First-principles data

Within r2SCAN, YBaSi4N7 (space group P63mc, no. 186) is found to have a Fröhlich polaron constant α of conduction electrons of 1.23, a polaronic binding energy of a conduction electron of 94 meV, a polaronic electron mass of 0.61 mₑ, a hole Fröhlich parameter αh of 2.74, a binding energy of the hole polaron of 213 meV and a mean longitudinal optical phonon energy of 75 meV.
SrZr(PO4)2 (space group P-1) was studied in r2SCAN, where its Fröhlich polaron constant α of conduction electrons equals 9.85, its hole Fröhlich parameter αh equals 7.65 and its mean longitudinal optical phonon energy equals 62 meV.
Within r2SCAN+rVV10 and r2SCAN, ZnSb2 (zinc antimonide) (space group P21/c, no. 14) is found to have a Fröhlich polaron constant α of conduction electrons of 0.052, a polaronic binding energy of a conduction electron of 0.90 meV, a polaronic electron mass of 0.13 mₑ, a hole Fröhlich parameter αh of 0.082, a binding energy of the hole polaron of 1.5 meV and a h⁺ polaron eff. mass of 0.23 mₑ.
Within r2SCAN+rVV10 and r2SCAN, NaSrAs (sodium strontium arsenide) (space group P-62m, no. 189) is found to have a Fröhlich polaron constant α of conduction electrons of 0.704, a polaronic binding energy of a conduction electron of 16 meV, a polaronic electron mass of 0.18 mₑ, a hole Fröhlich parameter αh of 1.26, a binding energy of the hole polaron of 29 meV and a h⁺ polaron eff. mass of 0.50 mₑ.